## gaseous RuO(OH)2⁻, anion of: dihydroxooxoruthenium
ωB97M-V//ωB97X-D3(BJ) results
spin multiplicity of the ground state: 2

## gaseous InEtCl⁻, anion of: chloro(ethyl)indium
ωB97M-V//ωB97X-D3(BJ) results
spin multiplicity of the ground state: 1

## gaseous OsBr, name: osmium monobromide
ωB97M-V//ωB97X-D3(BJ) results
spin multiplicity of the ground state: 4

## gaseous Ru(allyl)2(cod), cod: 1,5-cyclooctadiene
ωB97M-V//PBE0-D3(BJ) results
ground-state spin multiplicity: 1

## gaseous OsO2, name: osmium dioxide
ωB97M-V//ωB97X-D3(BJ) results
spin multiplicity of the ground state: 3

## gaseous Ta(NtBu)(NEt2)2⁻, anion of: (tert-butylimido)bis(diethylamido)tantalum
ωB97M-V//ωB97X-D3(BJ) results
spin multiplicity of the ground state: 1

## gaseous Re(OH)3, name: trihydroxorhenium
ωB97M-V//ωB97X-D3(BJ) results
spin multiplicity of the ground state: 3

## gaseous RuHCl3, name: trichlorohydridoruthenium
ωB97M-V//ωB97X-D3(BJ) results
remark: a ground state's spin is unsure
spin multiplicity of the ground state: 1

## gaseous Sn(dmap)2, dmap: 1-dimethylamino-2-propoxo
ωB97M-V//PBE0-D3(BJ) results
ground-state spin multiplicity: 1

## gaseous MoSF2⁺, cation of: difluorosulfidomolybdenum
ωB97M-V//ωB97X-D3(BJ) results
spin multiplicity of the ground state: 2

## gaseous Mo(iPrCp)H⁺, cation of: hydrido(isopropylcyclopentadienyl)molybdenum
ωB97M-V//ωB97X-D3(BJ) results
remark: a ground state's spin is unsure
spin multiplicity of the ground state: 4

## gaseous Sn(NEtMe)2
ωB97M-V//PBE0-D3(BJ) results
ground-state spin multiplicity: 1